DFT results

Calculations on trigonal PbSiGe2 in No. 156 (-3% biaxial strain in the (11-20) plane) with GGA-PBE yield a near-Fermi-level density of states (DOS, window half-width ≈ 0.2 eV) of 0.168 states/eV per atom, an energy relative to the unstrained structure of 14.88 meV/atom and a direction-averaged in-plane stress σip (positive for tension) of -3.008 GPa.
With r²SCAN, we obtain for Zr2InC MAX phase in P63/mmc (-1% biaxial strain in the (0001) plane) (remark: doubtful: the average over energy may be far from the value at the Fermi level itself, and can even change the other way) a near-Fermi-level density of states (DOS, window half-width ≈ 0.2 eV) of 0.262 states/eV per atom.
With GGA-PBEsol, we obtain for MoCo9 in P-6m2 (+1.6% biaxial strain in the (0001) plane) a near-Fermi-level density of states (DOS, window half-width ≈ 0.2 eV) of 0.956 states/eV per atom, a spin polarization ratio near the Fermi energy of -42.16 %, a largest local magnetic moment (spin contribution) of 1.693 Bohr magnetons, an energy relative to the unstrained structure of 7.616 meV/atom and a direction-averaged in-plane stress σip (positive for tension) of 6.997 GPa.
Calculations on MgCu2-type ZrV2 (+0.5% biaxial strain in the (110) plane) with SCAN yield a near-Fermi-level density of states (DOS, window half-width ≈ 0.2 eV) of 1.914 states/eV per atom, an energy relative to the unstrained structure of -0.119 meV/atom and a direction-averaged in-plane stress σip (positive for tension) of -0.370 GPa.